Computed values

r2SCAN meta-GGA gives orthorhombic Al2InN3 (Imm2, No. 44) ((001) biaxial strain, ε_∥ = +3.6%, ε_⊥ = 0) an average nearest-neighbor distance of 1.972 Å, a minimum distance from Al to its nearest neighbors of 1.929 Å and a longest Al–X distance (X = first-shell neighbor) of 1.966 Å. r2SCAN meta-GGA gives triclinic Ca2O7Ta2 (P-1, No. 2) (at the lattice parameters of Ca2V2O7) an average nearest-neighbor distance of 1.905 Å and an average first-shell bond length around the Ta site of 1.876 Å. HSE06 hybrid DFT gives trigonal BaPb2Te3 (P-3m1, No. 164) (at the lattice parameters of BaSn2Te3) an average nearest-neighbor distance of 3.276 Å and an avg. NN distance at the Pb site (6 neighbors) of 3.248 Å. r2SCAN meta-GGA predicts that In3GaPSb3 (Pm) (+3% shear strain between [001] and [010]) has an average nearest-neighbor distance of 2.630 Å, a minimum distance from P to its nearest neighbors of 2.451 Å and a longest P–X distance (X = first-shell neighbor) of 2.679 Å. r2SCAN meta-GGA predicts that rutile O2Sn (P42/mnm, No. 136) ((100) biaxial strain, ε_∥ = +2%, ε_⊥ = 0) has an average nearest-neighbor distance of 2.089 Å, a minimum distance from O to its nearest neighbors of 2.089 Å and a longest O–X distance (X = first-shell neighbor) of 2.099 Å. HSE06 hybrid DFT gives BeZn2STe2 (P63mc) (+3% biaxial strain in the (11-20) plane, other dimensions held) an average nearest-neighbor distance of 2.416 Å, a minimum distance from Te to its nearest neighbors of 2.522 Å and a longest Te–X distance (X = first-shell neighbor) of 2.722 Å. r2SCAN meta-GGA gives TiTa2C3 (Immm) (on the lattice of HfTa2C3) an average nearest-neighbor distance of 2.245 Å and an avg. NN distance at the Ti site (6 neighbors) of 2.253 Å. HSE06 hybrid DFT predicts that M'-O4TaY (shear strain of +1.5% between the [010] and [100] directions) has an average nearest-neighbor distance of 1.971 Å, a minimum distance from Ta to its nearest neighbors of 1.864 Å and a longest Ta–X distance (X = first-shell neighbor) of 2.205 Å. HSE06 hybrid DFT predicts that monoclinic ordered AgIn0.5Ga0.5SeTe (C2, No. 5) ((001) biaxial strain, ε_∥ = +3%, ε_⊥ = 0) has an average nearest-neighbor distance of 2.622 Å, a minimum distance from Se to its nearest neighbors of 2.478 Å and a longest Se–X distance (X = first-shell neighbor) of 2.862 Å. DFT (PBEsol) gives monoclinic Ag2SeTe2 (C2/m, No. 12) (shear strain of +1.2% between the [100] and [010] directions) an average nearest-neighbor distance of 2.752 Å, a minimum distance from Se to its nearest neighbors of 2.774 Å and a longest Se–X distance (X = first-shell neighbor) of 2.782 Å. r2SCAN meta-GGA predicts that MoNi4 (I4/m) (+3% biaxial strain in the (001) plane, other dimensions held) has an average nearest-neighbor distance of 2.551 Å, a minimum distance from Mo to its nearest neighbors of 2.551 Å and a longest Mo–X distance (X = first-shell neighbor) of 2.613 Å. r2SCAN meta-GGA gives trigonal Nb2Ta4W3 (P-3m1, No. 164) (at the lattice parameters of Nb2W3Mo4) an average nearest-neighbor distance of 2.736 Å and an avg. NN distance at the Ta site (8 neighbors) of 2.766 Å.